Task: estimate the DFT (r2SCAN) result for Ca3Mg3InGa2 intermetallic (P-62m, hexagonal).
Answer: hyperbolic window width 0.21 eV and avg. Im ε_inter for λ from 800 to 2500 nm 28

Task: estimate the r2SCAN+rVV10 result for LaY2Se3 (Immm).
Answer: hyperbolic window width 0.00 eV and avg. Im ε_inter for λ from 800 to 2500 nm 6.1

Q: What does DFT (r2SCAN) give for CaYPtZn intermetallic (Amm2, orthorhombic)?
A: The hyperbolic window width is 0.00 eV and the avg. Im ε_inter for λ from 800 to 2500 nm is 48.

Q: What does DFT (r2SCAN) give for AgGa4Al3 (C2/m)?
A: The hyperbolic window width is 0.00 eV and the avg. Im ε_inter for λ from 800 to 2500 nm is 87.

Q: What does DFT (r2SCAN) give for Cu4In intermetallic (Imma, orthorhombic)?
A: The hyperbolic window width is 0.00 eV and the avg. Im ε_inter for λ from 800 to 2500 nm is 24.

Task: estimate the DFT (r2SCAN) result for Mg2IrZn6 intermetallic (P42/mnm, tetragonal).
Answer: hyperbolic window width 0.00 eV and avg. Im ε_inter for λ from 800 to 2500 nm 50

Task: estimate the DFT (r2SCAN) result for LaPdAuSn2 intermetallic (P21/m, monoclinic).
Answer: hyperbolic window width 0.00 eV and avg. Im ε_inter for λ from 800 to 2500 nm 24

Task: estimate the DFT (r2SCAN) result for HfTiCu4Al2 intermetallic (P4/mmm, tetragonal).
Answer: hyperbolic window width 0.00 eV and avg. Im ε_inter for λ from 800 to 2500 nm 15

Task: estimate the r2SCAN+rVV10 result for AsTe2 (P-3m1).
Answer: hyperbolic window width 0.00 eV and avg. Im ε_inter for λ from 800 to 2500 nm 56

Task: estimate the DFT (r2SCAN) result for PtAuIn4 (P4/mmm).
Answer: hyperbolic window width 0.00 eV and avg. Im ε_inter for λ from 800 to 2500 nm 21

Task: estimate the DFT (r2SCAN) result for Mg4InSn (P4/mmm).
Answer: hyperbolic window width 0.00 eV and avg. Im ε_inter for λ from 800 to 2500 nm 9.5

Q: What does DFT (r2SCAN) give for Nb12PdIn3 intermetallic (Pmmm, orthorhombic)?
A: The hyperbolic window width is 0.00 eV and the avg. Im ε_inter for λ from 800 to 2500 nm is 59.